PET-MAD-S 1.6 (machine-learned potential) gives a K-for-Ba substitution (site 1 of 2) in Ba₃LaTe₄ (space group Cmmm) (sublattice concentration 1/12) a substitution energy of 0.34 eV. r2SCAN+D3(BJ) predicts that an In-for-Ge substitution in BeHgGeSe₄ (space group I4̄) (sublattice concentration 1/5) (remark: doubtful: it includes the strain energy of another functional's geometry) has a substitution energy of 0.28 eV.